formula	symmetry	system	method	remark	result
tantalum monocarbide (TaC)	Fm-3m	substitutional Nb on the Ta site	r2SCAN	-	net Bader charge of niobium 1.81 e; Nb magnetic moment 0 μ_B; defect relaxation volume 0.3 Å3; closest Nb-C contact 2.25 Å
an extra Nb atom in amorphous Ti47N33O20	-	relaxed from the largest voids, mean over sites	r2SCAN	a learned potential made the glass	Bader charge of Nb at the saddle point of the lowest-barrier hop 1.40 e; QTAIM atomic volume of Nb at the saddle point of the hop with the smallest migration barrier 14.3 Å3; Nb magnetic moment at the saddle point of the easiest hop 0.1 μ_B; nearest-neighbor distance of Nb at the saddle point of the lowest-barrier hop 2.03 Å
WSi2	I4/mmm	Nb on Si's site	r2SCAN	-	net Bader charge of niobium 1.02 e; Nb magnetic moment 0 μ_B; defect relaxation volume 9.3 Å3; closest Nb-Si contact 2.63 Å; closest Nb-W contact 2.65 Å
titanium disilicide (TiSi2)	Fddd	migration of the Nb interstitial, a is the shortest and c the longest lattice vector	r2SCAN	-	niobium Bader net charge in the minimum-energy state 0.87 e; d_min(Nb-Ti) in the lowest-energy configuration 3.19 Å